Calculated properties

A sheet of FeBr2 (two layers, turned 180°, Br over Br) was studied in LDA, where its theoretical VBM–CBM gap equals 0.00 eV.

Within HSE06@PBE, Zn4S2TeSe (P-4m2) (1 + 1 superlattice) is found to have a theoretical VBM–CBM gap of 2.01 eV.

ordered Hf0.5Zr0.5Ta0.5Nb0.5Se4 (P2/m) (superlattice with 1/1 periodicity) was studied in r²SCAN, where its theoretical VBM–CBM gap equals 0.00 eV.

Within HSE06@PBE, a sheet of InGaSSe (two layers, turned 180°, Se over S) is found to have a theoretical VBM–CBM gap of 1.96 eV.

SrTiO3 (P4mm) was studied in mBJ, where its theoretical VBM–CBM gap equals 2.79 eV. In experiments on SrTiO3 (perovskite), the band gap is 3.2 eV (indirect, approximate).

ordered Hf1.5Zr1.5O (P321) (superlattice with 1/1 periodicity) was studied in PBE, where its theoretical VBM–CBM gap equals 0.00 eV.

Within GW (G0W0@PBE), ZrSnSe4 (P3m1) is found to have a theoretical VBM–CBM gap of 0.87 eV.

Within HSEsol, a 2D slab of Bi2SeTe2 (parallel bilayer, Te-on-Se stacking) is found to have a theoretical VBM–CBM gap of 0.90 eV.

Within HSE06@PBE, a 2D slab of Sb2Se2Te is found to have a theoretical VBM–CBM gap of 1.07 eV.

Within r²SCAN, FeMnB2 (Pmc2_1) is found to have a theoretical VBM–CBM gap of 0.00 eV.

ordered Sn0.5Ge0.5Te0.25S0.25Se0.5 (Pm) (superlattice with 1/1 periodicity) was studied in GW (G0W0@PBE), where its theoretical VBM–CBM gap equals 0.77 eV.

Pt2NiPdSi4 (Pm) (superlattice with 1/1 periodicity) was studied in PBEsol, where its theoretical VBM–CBM gap equals 0.00 eV.